Simulation summary

DD-PBE0 on HSE06 geometries gives the Mg_{Ga}-F_{i} complex in wurtzite gallium(III) nitride (charge -1, spin 1/2, about Cs symmetry, nucleus: Ga with 4 N at 1.95 to 1.96 Å, 1.95 Å from the atom with the most spin, mean of 2 alike) (remark: the isotropic part lacks core polarization) an isotropic hyperfine parameter a(⁶⁹Ga) of -71.3 MHz and a ⁶⁹Ga anisotropic hyperfine parameter b (A∥ = a + 2b) of -1.69 MHz.